First-principles data

bare anatase TiO2(101) surface, reaction Ti* + H(Me2amd)(g) → Ti(Me2amd)* + H* (on O) (Me2amd = N,N'-dimethylacetamidinate) at a top Ti atom (originally bonded to 5 O), surface area of 1.55 nm² per cell | ωB97M-V//r²SCAN+rVV10 (remark: not checked against measurements; a state may be metastable) | energy change on ligand uptake: -1.10 eV
amorphous In-Ga-Zn-O (In:Ga:Zn = 1:3:2), Zn atom (bonded to 4 O and 1 H; to 4 O without the defect; 1.82 Å from the defect) at an O vacancy holding two H (charge +2; as one H on metal and a hydroxyl; the missing O was bonded to 2 Ga and 1 Zn; nearest metals Ga at 1.7 Å, Zn at 1.9 Å, Ga at 2.5 Å, Ga at 3.1 Å and In at 3.5 Å) | DFT (r2SCAN) (remark: such values missed their lab check; a learned potential made the glass) | zinc-67 quadrupolar coupling C_Q: 14.0 MHz | asymmetry parameter of the nuclear quadrupole interaction: 0.60
cluster of 5 Ni atoms on a MoSe2 monolayer, most stable 3D or vertical isomer | r²SCAN+rVV10 | d_min(Ni-Ni) in the cluster: 2.30 Å | min. distance to a surface selenium atom: 2.21 Å | overall charge state of the cluster from Bader charge analysis: 0.64 e | cluster-projected net spin moment, Hirshfeld scheme: 2.0 μ_B | adhesion energy of the cluster to the support, without cluster relaxation energy (positive = attractive): 5.40 eV
ionizing collision of an electron with a free WClBr molecule producing WBr + Cl⁺ + 2e | r²SCAN-D4//ωB97X-D3(BJ) (remark: not checked against measurements; a ground state's spin is unsure) | 0 K thermochemical threshold energy: 17.58 eV
a-InGaZnO4 (low density, 4.75 g/cc), O atom (bonded to 1 In, 1 Ga and 1 Zn; 2.98 Å from the defect) at an O vacancy holding two H (charge +2; as one H on metal and a hydroxyl; the missing O was bonded to 2 In, 1 Ga and 1 Zn; nearest metals Zn at 2.0 Å, Ga at 2.1 Å, In at 2.6 Å, In at 2.7 Å and Ga at 3.3 Å) | DFT (r2SCAN) (remark: such values missed their lab check; a learned potential made the glass; the sign means little, as η is near 1) | ¹⁷O quadrupolar coupling constant C_Q: 4.87 MHz | asymmetry parameter of the nuclear quadrupole interaction: 0.92
ZnZr2 (I4/mmm, no. 139), r2SCAN lattice parameters and atomic positions | DFT (PBEsol) (remark: the lattice has imaginary phonons at 295 K in one or more functionals) | ρλ along the a axis at constant λ: 9.10 ×10⁻¹⁶ Ω m² | (ρ₀λ)_c, constant mean free path: 13.0 ×10⁻¹⁶ Ω m² | resistivity-mean free path product ρλ in the constant-λ approximation (from the orientationally averaged conductivity): 10.1 ×10⁻¹⁶ Ω m²
model native oxide of Cu: Cu2O(100), bridging OH coverage 5.6 per nm², reaction O-H* + Zr(NMe2)4 → O-Zr(NMe2)3* + HNMe2 (Zr(NMe2)4 = tetrakis(dimethylamido)zirconium), 1.43 nm² supercell, gas pressure 10 Pa | transition-state theory on HSE06-D3(BJ)//r²SCAN+rVV10 (remark: r2SCAN+rVV10 missed its lab check on sticking probabilities; a higher saddle may lie on the way; an upper limit; no saddle was found) | lg of the reactive collision probability at the surface at 250 °C: 0.0
monoclinic Ga2O3, complex formed by Mg on the Ga site and H in an interstitial position (Mg_Ga–H_i), charge +1, spin 1/2, on the Ga site with 6 O at a mean 2.00 Å, about C1 symmetry, nucleus: Ga with 6 O at 1.93 to 2.11 Å, 2.11 Å from the atom with the most spin | DD-PBE0 on HSE06 geometries | ⁶⁹Ga quadrupole coupling constant: 21.6 MHz | Voronoi spin population of the atom: -0.006 electrons